Calculations on TiBe2Ge in #139 with r²SCAN yield a net spin moment of 0.00 μ_B/atom.